DFT results

bare Ru(0001), C atom (bonded to 2 H and 2 C; one of 2 alike) of intact adsorbed BuSH, coverage 0.99 per nm² by r2SCAN+rVV10 (remark: at best metastable, as a reacted form is lower) → C-H bond distance 1.10 Å, length of the C–C bond 1.52 Å, z − z(top heavy atom of the adsorbate-free surface) 3.9 Å
trimethylsilylated α-cristobalite SiO2(101) (2.4 OSiMe3/nm², 2.4 OH/nm²), C atom (in C4H8O; bonded to H, O and C, and to C of the surface) of reacted butanal (turned into C5H11O (with CH3 from the slab, on Si)), coverage 0.61 per nm² by r2SCAN+rVV10 (remark: one of several forms of this termination; other products may be lower) → C-H bond distance 1.10 Å, C-O bond distance 1.43 Å, length of the C–C bond 1.52 Å, C–C bond length to the surface 1.52 Å, z − z(top heavy atom of the adsorbate-free surface) 0.0 Å
amorphous Al2O3 with 7.2 OH per nm², C atom (bonded to H, 2 C and Mg; one of 2 alike) of intact adsorbed MgCp2, coverage 0.90 per nm² by r2SCAN+rVV10 (remark: one small patch, and a learned potential made the glass; the surface is metastable, as it has a lower form; partly dissociated, with a bond stretched by over 18%; a bond of the surface opens) → C-H bond distance 1.08 Å, smallest bond length d(C–C) 1.41 Å, longest C-C bond distance 1.44 Å, C-Mg bond distance 2.47 Å, z − z(top heavy atom of the adsorbate-free surface) 0.3 Å
p(2×1)-O/Mo(110) (0.5 ML, threefold hollow), C atom (bonded to H, 2 C and Co; one of 5 alike) of intact adsorbed CoCp(CO)2, coverage 0.89 per nm² by r2SCAN+rVV10 → C-H bond distance 1.08 Å, length of the C–C bond 1.42 Å, C-Co bond distance 2.09 Å, z − z(top heavy atom of the adsorbate-free surface) 2.8 Å
bare Ir(111), C atom (bonded to 2 H and O, and to Ir of the surface) of intact adsorbed HCHO, coverage 0.98 per nm² by r2SCAN+rVV10 (remark: at best metastable, as a reacted form is lower) → C-H bond distance 1.09 Å, C-O bond distance 1.42 Å, d(C–Ir_surf) 2.08 Å, z − z(top heavy atom of the adsorbate-free surface) 2.0 Å
Si(100)-(2×1), with one OH and one H on each dimer, and every OH on the same side of the row, C atom (bonded to 3 H and In; one of 3 alike) of intact adsorbed InMe3, coverage 0.85 per nm² by r2SCAN+rVV10 → C-H bond distance 1.09 Å, C-In bond distance 2.18 Å, z − z(top heavy atom of the adsorbate-free surface) 1.1 Å
amorphous Si3N4 surface with 4.3 NH2 and 4.3 NH groups per nm², C atom (bonded to 2 H, C and Al; one of 3 alike) of intact adsorbed AlEt3, coverage 0.86 per nm² by r2SCAN+rVV10 (remark: one small patch, and a learned potential made the glass; the surface is metastable, as it has a lower form) → C-H bond distance 1.10 Å, length of the C–C bond 1.53 Å, C-Al bond distance 2.01 Å, z − z(top heavy atom of the adsorbate-free surface) 1.4 Å
fluorinated m-HfO2(-111) at a coverage of 18.3 F atoms nm⁻², C atom (bonded to 3 H and C) of intact adsorbed EtOH, coverage 0.76 per nm² by r2SCAN+rVV10 (remark: the surface is metastable, as it has a lower form; a bond of the surface opens) → C-H bond distance 1.09 Å, length of the C–C bond 1.51 Å, z − z(top heavy atom of the adsorbate-free surface) 1.7 Å